First-principles data

Formula  Space group  Case  Functional  Remark  Result
dinickel silicide  Pnma  -  r2SCAN meta-GGA  -  ⟨q_Bader⟩ (Ni) -0.28 e; ⟨q_Bader⟩ (Si) 0.56 e
the reaction CH3CH2I* → CH3CHI* + H* on Mo(110) precovered with 2.3 acac per nm²  -  1.75 nm² cell, acac: acetylacetonate  optB88-vdW//rev-vdW-DF2  the same calculation in rev-vdW-DF2 missed its lab check on clean surfaces' barriers; the layer has a lower arrangement that the search missed; any barrier to entering the layer is left out  Ea,app (from the gas-phase reactant) 0.01 eV
c-silicon  -  Se_{Si}-H_{i} pair, charge 0, spin 1/2, about C3v symmetry, nucleus: H with 1 Si at 1.53 Å, part of the defect, 5.96 Å from the atom with the most spin  HSE06 hybrid DFT  the cell is far too small for this state  ¹H Fermi contact coupling 8.95 MHz; ¹H anisotropic hyperfine constant b (A∥ = a + 2b) 0.08 MHz; Voronoi spin population of the atom 0.004 electrons; s-orbital spin population in the atom's PAW sphere 0.002 electrons
cubic zinc selenide  -  Se_{Zn} defect, spin-polarized, total moment 0 μB at charge state 0 and 1 μB at charge state -1  HSE06 + one-dimensional multiphonon theory  one vibration describes it poorly; such values missed their lab check badly, and real capture can be far faster  electron capture cross section by direct multiphonon emission at 300 K for the defect in charge state 0 5.1e-16 cm²; electron capture cross section by direct multiphonon emission at 150 K for the defect in charge state 0 9.7e-17 cm²; electron capture cross section by direct multiphonon emission at 450 K for the defect in charge state 0 7.8e-16 cm²; electron capture coefficient Cn at 300 K by direct multiphonon capture, initial charge state 0 1.6e-08 cm³/s; thermal activation energy of σn near 300 K, electron capture at q = 0 0.04 eV